Calculated properties

Crystal & Symmetry & experiment & Functional & Remark & Formation energy [eV per atom] \\
\hline
LaNi$_2$P$_2$ (lanthanum nickel phosphide) & I4/mmm, tetragonal & - & DFT (PBE) & - & -1.01 \\
HfMoCN & R3m, rhombohedral & - & SevenNet-0 (machine-learned potential) & - & -0.83 \\
Hg$_2$NBr & R3m, rhombohedral & Hg2NBr (phase not stated): formation enthalpy = 15 kcal/mol & r2SCAN+D3(BJ) & doubtful: it includes the strain energy of another functional's geometry & 0.39 \\
Zn$_5$SeTe$_4$ & Imm2, orthorhombic & - & DFT (PBE) & doubtful: it includes the strain energy of another functional's geometry & -0.50 \\
SnGe (tin germanide) & P2, monoclinic & - & DFT (PBE) & - & 0.16 \\
La$_3$MnPbO$_8$ (lanthanum manganese lead oxide) & Cmcm, orthorhombic & - & PBE+U & - & -2.94 \\
Bi$_4$PO$_4$Cl & C2/m, monoclinic & - & AM05 & doubtful: it includes the strain energy of another functional's geometry & -0.90 \\
Ni$_2$InSb (nickel indium antimonide) & P2$_1$, monoclinic & - & DFT (PBE) & - & -0.01 \\
HoCoGa$_4$ intermetallic & Cmcm, orthorhombic & - & DFT (PBE) & - & -0.49 \\
CuYS$_2$ (copper yttrium sulfide) & Pnma, orthorhombic & - & PBE+D3(BJ) & - & -1.45 \\
Ga$_2$AlP$_2$Sb & I$\bar{4}$m2, tetragonal & - & SCAN & doubtful: it includes the strain energy of another functional's geometry & -0.39 \\
Si$_4$C$_3$Ge & P$\bar{4}$3m, cubic & - & DFT (LDA) & - & 0.21 \\
Rb$_2$MnCoF$_6$ (rubidium manganese cobalt fluoride) & P4/mmm, tetragonal & - & PBE+U & - & -2.84 \\
Ga$_2$AlBSb$_4$ & Cm, monoclinic & - & MACE-MPA-0 (machine-learned potential) & - & 0.06 \\
rock-salt PbTe & - & formation enthalpy = -70.7 kJ/mol, or -0.366 eV/atom (298 K) & DFT (PBEsol) & doubtful: it includes the strain energy of another functional's geometry & -0.36 \\
KBeN (potassium beryllium nitride) & Cmce, orthorhombic & - & vdW-DF2 & doubtful: it includes the strain energy of another functional's geometry & -0.80 \\
Ga4AsPSb2 & Pm & - & DFT (r2SCAN) & doubtful: it includes the strain energy of another functional's geometry & -0.32 \\
FePtNi intermetallic & P3m1, trigonal & - & SCAN & doubtful: it includes the strain energy of another functional's geometry & -0.17 \\
MgZnGeO$_4$ & I2$_1$2$_1$2$_1$, orthorhombic & - & MACE-MPA-0 (machine-learned potential) & - & -2.08 \\
LuNbSe$_4$ (lutetium niobium selenide) & P$\bar{6}$m2, hexagonal & - & optB88-vdW & - & -0.97 \\
CoAgCu$_2$ intermetallic & Cmmm, orthorhombic & - & DFT (PBE) & - & 0.26 \\
Hf$_2$Zr$_3$TiN$_6$ (hafnium zirconium titanium nitride) & P3m1, trigonal & - & PW91 & doubtful: it includes the strain energy of another functional's geometry & -1.75 \\
CuGaSe$_2$ (copper gallium selenide) & I4$_1$/amd, tetragonal & CuGaSe2 (I-42d): formation enthalpy = -0.8203 eV/atom & MACE-MPA-0 (machine-learned potential) & - & -0.26 \\
Pd$_3$NiTe$_4$ (palladium nickel telluride) & R3m, rhombohedral & - & DFT (LDA) & - & -0.18 \\
LaLi$_2$ intermetallic & P6/mmm, hexagonal & - & PET-MAD-S 1.6 (machine-learned potential) & - & 0.08 \\
MgZnGe2O6 & Cm & - & DFT (PBEsol) & - & -1.93 \\
CoCu$_2$Al$_3$ intermetallic & Fmm2, orthorhombic & - & DFT (PBEsol) & - & -0.11 \\
PtCu intermetallic & Pmmn, orthorhombic & - & TPSS & doubtful: it includes the strain energy of another functional's geometry & -0.08 \\
VWN$_2$ (vanadium tungsten nitride) & P$\bar{6}$m2, hexagonal & - & PET-OMAD-S (machine-learned potential) & - & -0.88 \\
Al$_4$N$_3$As & Pmm2, orthorhombic & - & DFT (PBE) & - & -0.92 \\
MoHfV₂Se₈ & Cmmm, No. 65 & - & DFT (LDA) & doubtful: it includes the strain energy of another functional's geometry & -0.59 \\
La3Mn2Co7Ga6 & Cmmm & - & DFT (PBE) & - & -0.28 \\